Calculated properties

## SnMgSi2O6, V_O× center (next to 1 Mg and 2 Si) in a sheet, 30-atom cell, μi = μi(pure element)
DFT-HSE06 results
remark: doubtful: it includes the strain energy of another functional's geometry
E_form: 6.3 eV

## AgCuHgGeS4 [I-4], Pt substituting for Cu, 1 in 4
DFT-r2SCAN results
cell parameter a: 5.629 Å
cell length c: 10.94 Å
mean dopant–neighbour distance over the 4 closest atoms: 2.348 Å
atomic volume change ΔΩ/Ω0: 1.129 %

## BaNb4O6 [P4/mmm], Pb substituting for Nb (5-fold site), 1 in 16
r²SCAN+SOC results
density of electronic states g(E) within roughly 0.4 eV on either side of the Fermi level: 0.216 states/eV per atom

## NaRhSe2 (sodium rhodium selenide) [R-3m, #166]
PBEsol+DMFT results
largest lasting magnetic moment of any d shell in the paramagnetic regime: 0.014 μ_B
largest instantaneous d-shell magnetic moment: 1.161 μ_B

## NaSr4B3N6 [Im-3m], neutral Sr interstitial, 28-atom cell, from the pure elements
DFT-PBEsol results
E_form: 5.1 eV

## ThPd2Ge2 (thorium palladium germanide) [I4/mmm, #139]
DFT-r2SCAN results
E_f: -0.9 eV per atom

## Ba2TiNbO6 (barium titanium niobium oxide) [Fm-3m, #225], V_Ba× center, 40-atom simulation cell
DFT-HSE06 results
density of electronic states g(E) within roughly 0.4 eV on either side of the Fermi level: 0.159 states/eV per atom

## LuVO3 [Pnma], (001) surface, 5.1 Å film
DFT-HSE06 results
VBM depth below vacuum: 5.1 eV

## Co3Pd2Ni3 [R3m]
EAM (force field) results
average volume per atom: 12 Å3/atom

## Ca2Cu4ZnGe3 (calcium copper zinc germanide) [P-4m2, #115], Ga_Zn center, on 1 of 4 sublattice sites
DFT-r2SCAN results
density of electronic states g(E) within roughly 0.4 eV on either side of the Fermi level: 0.370 states/eV per atom

## CuAlGe (copper aluminum germanide) [F-43m, #216], Al_i× center, 24-atom cell, μi = μi(pure element)
DFT-r2SCAN results
E_form: 2.2 eV

## Sn3Ge5S3Te5 [Pm]
DFT-HSE06 results
remark: doubtful: it includes the strain energy of another functional's geometry
E_f: -0.1 eV per atom

## InAl5AsSb5 [P3m1]
DD-r²SCANH results
calculated largest energy gap near the Fermi level: 1.275 eV
calculated HOMO-LUMO energy gap ΔEHL: 1.275 eV

## hexagonal diamond silicon, Au_Si center, on 1 of 48 sublattice sites
DFT-r2SCAN results
calculated HOMO-LUMO energy gap ΔEHL: 0.000 eV

## bismuth tetratitanate (Bi2Ti4O11) [P-1, #2], S_O center (site 5 of 6), on 1 of 22 sublattice sites
r²SCAN+D3(BJ) results
remark: doubtful: the cell isn't fully relaxed
substitutional energy: 4.2 eV

## ordered InSe0.5S0.5 [P63mc, #186], two-dimensional (2D) nanosheet, 1-layer
r²SCAN+D3(BJ) results
cleavage energy Ecl: 0.3 J/m²

## dicalcium cuprate (Ca2CuO3) [Immm, #71], Cd_Ca center, on 1 of 10 sublattice sites
r²SCAN+SOC results
density of electronic states g(E) within roughly 0.4 eV on either side of the Fermi level: 0.128 states/eV per atom

## SrBa2SeO6 [Fm-3m, #225], (110) surface plane, thickness t = 8.8 Å
r²SCAN+SOC results
remark: doubtful: it includes the strain energy of another functional's geometry
E_surf: 1.3 J/m²

## thallium nickelate (TlNiO3) [Pnma, #62], (001) surface plane, thickness t = 7.8 Å
DFT-HSE06 results
remark: doubtful
E_vac − E_CBM: 6.2 eV

## CaMgS2, (001) film, about 8 Å thick (on the ordered crystal's own axes), with Cu for the outermost Mg
DFT-PBEsol results
E_vac − EF: 4.8 eV

## intermetallic Zr3FeCu [C2/m, #12], (100) surface plane, thickness t = 15.7 Å
DFT-HSE06 results
density of electronic states g(E) within roughly 0.2 eV on either side of the Fermi level: 0.614 states/eV per atom

## germanium diphosphide (GeP2) [Pa-3, #205]
DFT-PBEsol results
calculated electronic band gap: 0.0 eV

## SrAl2As2 (strontium aluminum arsenide) [P63/mmc, #194], (11-20) surface plane, thickness t = 4.0 Å
vdW-DF2 results
remark: doubtful: it includes the strain energy of another functional's geometry
E_surf: 0.6 J/m²

## Ga2CoIr2CrTi2 [P-4m2, #115], Cu_Cr center, on 1 of 4 sublattice sites
DFT-r2SCAN results
cell parameter a: 4.280 Å
cell length c: 6.066 Å
mean dopant–neighbour distance over the 8 closest atoms: 2.602 Å
atomic volume change ΔΩ/Ω0: -0.012 %